Calculated properties

## Hf2RuTiO8 (C222)
HSE06 results
highest spin magnetic moment among all atomic sites: 1.212 Bohr magnetons

## Mn4NiGe (P4/mcc)
PBE results
highest spin magnetic moment among all atomic sites: 2.920 Bohr magnetons

## σ-Ni2P2O7, (001)-plane biaxial strain: +2%
HSEsol results
remark: not the ground state
highest spin magnetic moment among all atomic sites: 1.760 Bohr magnetons

## CdMnTe2 (Cm), (001)-plane biaxial strain: -0.75%
mBJ results
highest spin magnetic moment among all atomic sites: 4.310 Bohr magnetons